{"compound": "CsAlSbH", "space_group": "R3m", "system": "same cell size and shape as RbAlSbH", "method": "B1WC", "calculated smallest direct gap [eV]": 2.799}
{"compound": "MgCN2 (magnesium cyanamide)", "space_group": "R-3m", "system": "-1% biaxial strain parallel to (0001)", "method": "HSE06 hybrid DFT", "calculated smallest direct gap [eV]": 5.909}
{"compound": "ordered Mg0.75Zn0.25O", "space_group": "Cmmm", "system": "+3.6% (001) biaxial strain, out-of-plane dimension fixed", "method": "MS1", "calculated smallest direct gap [eV]": 3.335}
{"compound": "ordered Ga0.5Al1.5BP3", "space_group": "P3m1", "system": "same cell size and shape as GaAl3B2As6", "method": "DFT (PBEsol)", "calculated smallest direct gap [eV]": 0.674}
{"compound": "ordered Mg0.4Cd0.6Se0.6Te0.4", "space_group": "R3m", "system": "-3.6% strain along [0001], no Poisson relaxation", "method": "mTASK", "calculated smallest direct gap [eV]": 1.899}
{"compound": "HfZr4Se10", "space_group": "P-3m1", "system": "+2% uniaxial strain along [11-20]", "method": "HSE06 hybrid DFT", "calculated smallest direct gap [eV]": 1.634}
{"compound": "Al2CO (aluminum monoxycarbide)", "space_group": "R-3m", "system": "+3% (11-20) biaxial strain, out-of-plane dimension fixed", "method": "M06", "calculated smallest direct gap [eV]": 2.288}
{"compound": "ordered Cd0.4Zn0.6S0.2Se0.8", "space_group": "R3m", "system": "-4.5% biaxial strain parallel to (11-20)", "method": "HSE06 hybrid DFT", "calculated smallest direct gap [eV]": 1.822, "energy relative to the unstrained cell [meV/atom]": 32.35, "mean in-plane stress, positive in tension [GPa]": -4.611}